Calculated properties

formula  symmetry  functional  remark  result
Ca13Zn2 intermetallic  P-1  r2SCAN  -  saturation magnetisation μ_0M_s 0.001 T; spin polarisation at the Fermi level 3 %
TlFe2Br6Cl2  P-3  r2SCAN+U+rVV10  -  volume 34.1 A^3/atom
YPd8Ga4 intermetallic  I4/mmm  r2SCAN  -  average net Bader charge per Y atom 1.86 e; average net Bader charge per Pd atom -0.47 e; average net Bader charge per Ga atom 0.48 e
Sc3FeGa3Sn2  P-62m  r2SCAN  -  shortest Fe–Ga bond length 2.56 Å; shortest Sc–Fe bond length 2.60 Å; shortest Ga–Sn bond length 2.82 Å
VPt6Ga intermetallic  P4/mmm  r2SCAN  -  n(V 3d) per atom summed over filled states 3.7; occupied V 3d band centre relative to E_F -2.44 eV; n(Pt 5d) per atom summed over filled states 8.9; occupied Pt 5d band centre relative to E_F -3.74 eV; n(Ga 4s) per atom summed over filled states 1.3; occupied Ga 4s band centre relative to E_F -7.09 eV
ScMg2In  Cmcm  r2SCAN  -  shear modulus of elasticity 31.4 GPa; E-modulus 79.5 GPa; Poisson coefficient 0.26; mass per unit volume 3.96 g/cm3; K 55.9 GPa; Ranganathan–Ostoja-Starzewski anisotropy index 0.63
rhodium copper zinc boride (Rh5CuZn2B2)  P4/mbm  r2SCAN  -  spectral width of the hyperbolic regime 0.00 eV; average imaginary part of the interband relative permittivity (800–2500 nm) 36
europium nickel aluminum silicide (EuNiAl4Si2)  P4/mmm  r2SCAN  -  Ni NQCC (absolute value) 2.92 MHz; frequency of the uppermost Ni NQR line 1.46 MHz; Al-site V_zz 2.45 ×10²¹ V/m²; Al quadrupolar asymmetry parameter η_Q 0.67; Al NQCC (absolute value) 8.68 MHz; frequency of the uppermost Al NQR line 2.42 MHz
yttrium scandium germanide (YScGe2)  Pmc2_1  r2SCAN  -  lightness (L*) 73; redness (a*) -3; CIELAB b* -1; chroma in the CIE L*a*b* colour space 3
Mn6O5F7  P1  r2SCAN+U shifted to the HSE06 gap  -  calculated energy difference ΔE (absorption onset minus band gap) 0.20 eV; energy at which direct absorption first reaches 10 per micrometre 2.49 eV; α_direct at λ = 589 nm 0.45 per μm; ideal PCE at 0.5 μm absorber thickness (direct transitions only) 17.8 %
La2Cu3ZnAl4 intermetallic  P-4m2  r2SCAN  -  real part of the relative permittivity at 633 nm 1.3; imaginary permittivity ε″ at 633 nm 15
Ba3Ir2Zn  P21/c  r2SCAN  -  Ba-5d N(E_F) per eV per Ba atom 0.33; Ir-5d N(E_F) per eV per Ir atom 0.40; Zn-3d N(E_F) per eV per Zn atom 0.019
La3RuIn  P63/mmc  r2SCAN  metallic, and in good metals electrons carry most of the heat  Pugh's ratio B/G 1.66; speed of sound (longitudinal) 3.32 km s⁻¹; v_t 1.92 km s⁻¹; average sound speed v_avg 2.13 km s⁻¹; T_Debye 204 K; minimum lattice thermal conductivity 0.41 W/m-K
thorium protactinium plutonium selenide (Th2PaPuSe4)  P2/m  r2SCAN+rVV10  -  volume 25.2 A^3/atom
AgGaP2Se6  P-31c  r2SCAN+rVV10  -  stiffness matrix element C11 96.3 GPa; stiffness matrix element C12 38.7 GPa; stiffness matrix element C13 8.3 GPa; stiffness matrix element C33 31.8 GPa; stiffness matrix element C44 8.0 GPa; stiffness matrix element C15 -2.1 GPa
La5Sn3I  P63/mcm  r2SCAN  -  shortest La–I bond length 3.26 Å; shortest La–Sn bond length 3.30 Å
CaY2ZrAs4  P2/m  r2SCAN  -  450 nm reflectance 35 %; 550 nm reflectance 41 %; 633 nm reflectance 40 %; 650 nm reflectance 40 %
barium gallium fluoride (BaGaF6)  R-3m  r2SCAN  -  resistivity–mean free path product along the worst axis 316 ×10⁻¹⁶ Ω m²; degree of spin polarization of the current -100 %
rhodium silicide (RhSi2)  Cmce  r2SCAN  -  wavelength of the reflectance dip 470 nm; R at the reflectance dip 35 %
Ag2HgGeTe4  I-42m  r2SCAN+rVV10  -  Pugh's ratio B/G 3.47; speed of sound (longitudinal) 3.10 km s⁻¹; v_t 1.42 km s⁻¹; average sound speed v_avg 1.60 km s⁻¹; T_Debye 150 K; minimum lattice thermal conductivity 0.33 W/m-K
Y8AsP3Te4  R-3m  r2SCAN+rVV10  -  Y-4d N(E_F) per eV per Y atom 0.65; As-4s N(E_F) per eV per As atom 0.004; As-4p N(E_F) per eV per As atom 0.077; P-3p N(E_F) per eV per P atom 0.065; Te-5s N(E_F) per eV per Te atom 0.005; Te-5p N(E_F) per eV per Te atom 0.091
lithium scandium aluminum sulfide (Li2ScAlS4)  Imma  r2SCAN  -  energy offset between the first and second valence bands 0.01 eV
BaFe2AsN2  P2_1/m  r2SCAN  -  Ba-site V_zz -5.48 ×10²¹ V/m²; Ba quadrupolar asymmetry parameter η_Q 0.73; Ba NQCC (absolute value) 31.3 MHz; frequency of the uppermost Ba NQR line 17.0 MHz; Fe-site V_zz -4.99 ×10²¹ V/m²; Fe quadrupolar asymmetry parameter η_Q 0.12
cesium thallium cerium fluoride (Cs2TlCeF6)  Fm-3m  r2SCAN+U  -  m_e* 8.80 m_e